Calculated properties

formula  symmetry  system  method  result
Al3Au2Sr3  Cmcm  Au-197 Mossbauer data  r2SCAN meta-GGA  quadrupole splitting (Au) 2.03 mm/s; field gradient Vzz (Au) 18.8 ×10²¹ V/m²; field gradient's asymmetry (Au) 0.32
SrOsF6  P-1  -  r2SCAN meta-GGA  field gradient Vzz (Os) 35.3 ×10²¹ V/m²; field gradient's asymmetry (Os) 0.03
AuGa3Sr  I4mm  -  r2SCAN meta-GGA  field gradient Vzz (Au) -9.20 ×10²¹ V/m²; field gradient's asymmetry (Au) 0.00
SrY2Ru  P4/mmm  -  r2SCAN meta-GGA  states at the Fermi level 0.16 per eV per atom